DFT results

Compound  Symmetry  Case  Theory  Remark  Result  experiment
Hf5Mg2O12  P1, triclinic  -  r2SCAN  without LO-TO splitting  top zone-centre optical mode 733 cm⁻¹  -
Be2GeTe4  I-4, tetragonal  -  HSE06  -  calculated bandgap 0.46 eV  -
WCsO3F  P-6, hexagonal  -  r2SCAN  -  density 5.96 g/cc; formation energy with respect to competing phases -17 meV per atom; crystal binding energy relative to isolated atoms 5.60 eV atom⁻¹  -
alpha-germanium monosulfide  -  -  r2SCAN  -  E_form -0.18 eV atom⁻¹  formation enthalpy -69 kJ/mol, or -0.358 eV/atom (298 K)
TaCe2C2  Immm, orthorhombic  -  r2SCAN  -  atomic volume 16.9 Å³/atom  -
Rh2HfGa  I4/mmm  -  r2SCAN  -  shear elastic modulus 84 GPa; elastic modulus 223 GPa  -
GaCuGeSiP4  I-4, tetragonal  -  r2SCAN+rVV10  -  net spin moment 0.00 Bohr magnetons per atom  -
KY2SbTe2  P-3m1  -  the study of doping limits (r2SCAN+rVV10, against HSE06's band edges)  -  p-type doping limit relative to the valence band maximum -0.08 eV; n-type doping limit (E_CBM − EF) -0.80 eV  -
AlZn2AgS4  I-42m, tetragonal  -  HSE06  -  E_form -0.93 eV atom⁻¹  -
Zr5Ge3O16  I-4, tetragonal  (100) surface  r2SCAN  -  surface formation energy 1.70 J/m²  -
Cs20As4PoS15F8  Cm  -  HSEsol  -  net spin moment 0.00 Bohr magnetons per atom  -
InNb6O11B2  P-3m1, trigonal  -  r2SCAN  -  E_form -2.23 eV atom⁻¹  -
Al2Rb3AsSe3  Pnma, orthorhombic  -  HSE06  -  calculated direct band gap 2.57 eV; calculated energy gap including spin-orbit interaction 2.56 eV  -
Rb2BiNbO6  P4mm  -  r2SCAN  -  density 6.61 g/cc; formation energy with respect to competing phases 54 meV per atom; crystal binding energy relative to isolated atoms 4.67 eV atom⁻¹  -
Hf3Ba4O9F2  P4/nmm, tetragonal  -  r2SCAN+rVV10  -  density 7.77 g/cc; formation energy with respect to competing phases 45 meV per atom; crystal binding energy relative to isolated atoms 6.90 eV atom⁻¹  -
BiY3O7  Pnma, orthorhombic  -  r2SCAN  -  E_form -2.95 eV atom⁻¹  -
Ti3W10C13  P-6  (10-10) surface  r2SCAN  -  surface formation energy 2.89 J/m²  -
Be3B7N7Te3  P-1, triclinic  -  r2SCAN  -  E_form -1.06 eV atom⁻¹  -
BaRhPdBi2  P21/m  -  r2SCAN+rVV10  -  density 10.05 g/cc; formation energy with respect to competing phases -1 meV per atom; crystal binding energy relative to isolated atoms 4.14 eV atom⁻¹; N(EF) 0.61 per eV per atom  -
Ti4Ga2NaKO12  P21/m, monoclinic  -  G₀W₀@r2SCAN  -  calculated G0W0 band gap 5.37 eV  -
Mg3CaLiN3  R3m, rhombohedral  -  r2SCAN+rVV10  -  shear elastic modulus 84 GPa; elastic modulus 201 GPa  -
Sc16EuBa15O40  Pm, monoclinic  (201) surface  r2SCAN  -  surface formation energy 0.84 J/m²  -
Mg3YCaLiN4  P3m1, trigonal  -  r2SCAN+rVV10  -  density 3.51 g/cc; formation energy with respect to competing phases 28 meV per atom; crystal binding energy relative to isolated atoms 4.42 eV atom⁻¹  -
Mg2HgTe3  Cc  -  r2SCAN+rVV10  -  net spin moment 0.00 Bohr magnetons per atom  -
Lu15AgBi16O48  P1  -  HSEsol  -  atomic volume 15.0 Å³/atom  -
ordered ZnSe0.25S0.75  P3m1, trigonal  P at the S position (P_S)  r2SCAN+rVV10, against HSE06's band edges  -  dopant acceptor ionization energy EA − EV 0.44 eV; depth of the defect's deepest level from the nearer band edge 0.44 eV  -
Al2SiS  I-42d, tetragonal  -  HSE06  -  calculated direct band gap 2.14 eV; density 2.19 g/cc  -
IrRuPb2O7  Imma, orthorhombic  -  r2SCAN  -  K0 167 GPa  -
Ni2In2Sn  P3m1  (11-20) surface, sites: 2  the study of adsorption in the RPA (on RPBE's orbitals and structures)  -  ΔE_RPA(top − best non-top site) for CO -0.40 eV  -
InCo2CuS4  I-42m, tetragonal  -  HSE06  -  calculated bandgap 2.63 eV  -
Sn2Hf4C3  P-3m1, trigonal  NM calculation  r2SCAN  -  density 11.37 g/cc; crystal binding energy relative to isolated atoms 6.90 eV atom⁻¹; N(EF) 0.224 per eV per atom  -
W3TeSe5  R3m  -  r2SCAN+rVV10  -  calculated bandgap 0.89 eV  -